Calculated properties

When Hf1 P1 Sb1 W1 (space group #44) (-2.4% isotropic strain within the (001) plane) is calculated with GGA-PBE, the DOS within ~0.2 eV of EF is 0.184 states/eV per atom, the strain energy Es is 19.35 meV per atom and the average in-plane normal stress (+ tensile, − compressive) is -6.969 GPa. When Ag1 Al3 Co2 (space group #8) is calculated with GGA-PBEsol, the DOS within ~0.2 eV of EF is 0.538 states/eV per atom. We ran r²SCAN on Ga2 La1 (space group #191) (with the lattice vectors of LaCu2) and found that its DOS within ~0.2 eV of EF is 0.492 states/eV per atom and its average Fermi velocity is 5.153 10⁵ m/s. When S2 Ti1 (space group #164) is calculated with PBE+D3(BJ), the DOS within ~0.2 eV of EF is 0.181 states/eV per atom, the average Fermi velocity is 3.364 10⁵ m/s, the Voigt–Reuss–Hill shear modulus is 35.96 GPa, the Young's modulus (Voigt–Reuss–Hill average) is 85.77 GPa, the elastic constant C11 is 147.6 GPa and the elastic constant C12 is 28.51 GPa. We ran GGA-PBE on fluorite-type AuAl2 (P = 3 GPa) and found that its DOS within ~0.2 eV of EF is 0.301 states/eV per atom and its average Fermi velocity is 11.00 10⁵ m/s. When Fe3 Mn1 Pd2 Pt2 (space group #47) is calculated with GGA-PBEsol, the DOS within ~0.2 eV of EF is 1.086 states/eV per atom, the spin polarisation in the vicinity of the Fermi level is -45.38 % and the maximum local spin moment is 3.202 μB. When Cu6ZnBi (space group Pmm2) is calculated with LDA, the DOS within ~0.2 eV of EF is 0.283 states/eV per atom. When Cu2 Se2 Tl1 (space group #139) is calculated with r2SCAN+rVV10, the DOS within ~0.2 eV of EF is 0.449 states/eV per atom. When Ge1 Si3 Ti3 Zr1 (space group #6) (-1.5% isotropic strain within the (010) plane) is calculated with r²SCAN, the DOS within ~0.2 eV of EF is 0.249 states/eV per atom. We ran GGA-PBE on HfTi2N3 (space group I4/mmm) and found that its DOS within ~0.2 eV of EF is 0.373 states/eV per atom, its direction-averaged Drude plasma frequency is 6.511 eV, its unscreened plasma energy in the basal plane is 7.596 eV, its ωp ∥ c is 3.431 eV, its product of resistivity and electron mean free path, averaged over directions is 8.091 10⁻¹⁶ Ω m² and its ab-plane ρ × λ is 6.128 10⁻¹⁶ Ω m². When Nb1 Si6 Ta2 (space group #21) (+0.8% isotropic strain within the (001) plane) is calculated with GGA-PBEsol, the DOS within ~0.2 eV of EF is 0.360 states/eV per atom. When Cl1 Lu1 P1 Y1 (space group #160) is calculated with LAK, the DOS within ~0.2 eV of EF is 0.325 states/eV per atom and the average Fermi velocity is 5.577 10⁵ m/s. We ran AM05 on Ge1 Sb2 Zn1 (space group #160) and found that its DOS within ~0.2 eV of EF is 0.235 states/eV per atom and its average Fermi velocity is 4.984 10⁵ m/s. When Ag2 Cu1 Sn1 (space group #31) is calculated with GGA-PBEsol, the DOS within ~0.2 eV of EF is 0.270 states/eV per atom. We ran revPBE on RuMoN2 (space group P-3m1) and found that its DOS within ~0.2 eV of EF is 0.899 states/eV per atom, its average Fermi velocity is 3.515 10⁵ m/s, its Voigt–Reuss–Hill shear modulus is 104.7 GPa, its Young's modulus (Voigt–Reuss–Hill average) is 283.0 GPa, its elastic constant C11 is 390.3 GPa and its elastic constant C12 is 264.4 GPa. When RuCoSi2 (space group P21) is calculated with vdW-DF-cx, the DOS within ~0.2 eV of EF is 0.606 states/eV per atom, the spin polarisation in the vicinity of the Fermi level is -11.87 % and the maximum local spin moment is 0.551 μB.